DFT results

We ran PBEsol on ScCu2InO4 (P-3m1) (remark: doubtful) and found that its lattice thermal conductivity along the c axis at 300 K is 19.36 W/(m K).
We ran PET-OMAD-S (machine-learned potential) on CdHgZn3S5 (R3m) (remark: doubtful: the k-mesh, or the interpolation on it, may be too coarse) and found that its lattice thermal conductivity along the c axis at 300 K is 1.012 W/(m K).
In the lab, unstrained LiTaO3 (R3c) shows a thermal conductivity of 4.4 W/(m K) (298 K). When ferroelectric LiTaO3 (R3c) (-1.5% axial strain in the [0001] direction) is calculated with PBEsol (remark: doubtful), the lattice thermal conductivity along the c axis at 300 K is 7.700 W/(m K).
We ran r2SCAN on AgCuIn2Se4 (I-42m) (remark: doubtful) and found that its lattice thermal conductivity along the c axis at 300 K is 2.082 W/(m K).
We ran r2SCAN on CuGa2AsSe2 (I-4m2) (remark: doubtful) and found that its lattice thermal conductivity along the c axis at 300 K is 7.148 W/(m K).
When In5AlSb6 (P-4m2) is calculated with r2SCAN (remark: doubtful), the lattice thermal conductivity along the c axis at 300 K is 8.407 W/(m K).
When Cd4SSeTe2 (R3m) is calculated with PBEsol (remark: doubtful), the lattice thermal conductivity along the c axis at 300 K is 2.632 W/(m K).
When Ga3B4P7 (R3m) is calculated with r2SCAN (remark: doubtful), the lattice thermal conductivity along the c axis at 300 K is 28.98 W/(m K).
When ScCu2GaO4 (P-3m1) is calculated with PBEsol (remark: doubtful), the lattice thermal conductivity along the c axis at 300 K is 19.69 W/(m K).
We ran rev-vdW-DF2 on BeTe (P-3m1) (remark: doubtful: two programs disagree under rev-vdW-DF2) and found that its lattice thermal conductivity along the c axis at 300 K is 2.126 W/(m K).
We ran PBEsol on InAl4As4Sb (R3m) (remark: doubtful) and found that its lattice thermal conductivity along the c axis at 300 K is 11.44 W/(m K).
We ran PBEsol on BaMoO4 (I41/amd) (remark: doubtful) and found that its lattice thermal conductivity along the c axis at 300 K is 4.035 W/(m K).